MoNbS₆V, neutral Vac_S defect (next to 1 Mo and 2 Nb) in a sheet, periodic cell with 27 atoms
functional: HISS
remark: doubtful
ionization potential: 6.50 eV

BaBiCdF, (100)-oriented slab, ~9 Å thick, indexed on the ordered crystal's axes, outermost Bi replaced by P
functional: HISS
ionization potential: 2.70 eV

F₆NiPd in R-3, (11-20) surface plane, 4.9-Å-thick slab
functional: r²SCAN
ionization potential: 9.09 eV

Cl₂PRh, As_P defect in a sheet, 1 out of 9
functional: HSE03
remark: doubtful
ionization potential: 7.63 eV